The reaction Nb-O + CH3OH → Nb-OCH3 + H-O of one molecule with one Nb-O bond in Nb$_{2}$O$_{5}$ in the amorphous state (at one 2.05 Å bond picked for a low transition state, with the attacked Nb bonded to 6 O, and the leaving O to 2 Nb at an angle of 135° to the bond) was studied in r²SCAN+rVV10 (remark: a learned potential made the glass), where its zero-point correction ΔE$_{ZPE}$ for the intact molecule adjacent to the bond before reaction (vs. isolated molecule and pristine glass) equals 0.12 eV.